DFT results

beta-BeO by derived from r²SCAN, and from the RPA on the lowest face (on RPBE's orbitals, with r²SCAN's relaxation) => Griffith toughness by the RPA 0.845 MPa √m
anti-Ruddlesden-Popper Ca4Sb2O (space group I4/mmm) by derived from r²SCAN+rVV10, and from the RPA on the lowest face (on RPBE's orbitals, with r²SCAN+rVV10's relaxation) => Griffith toughness by the RPA 0.317 MPa √m
ErSiH (space group Cmcm) by derived from r²SCAN, and from the RPA on the lowest face (on RPBE's orbitals, with r²SCAN's relaxation) => Griffith toughness by the RPA 0.615 MPa √m
delafossite CuAlO2 (space group R-3m) by derived from r²SCAN, and from the RPA on the lowest face (on RPBE's orbitals, with r²SCAN's relaxation) => Griffith toughness by the RPA 0.701 MPa √m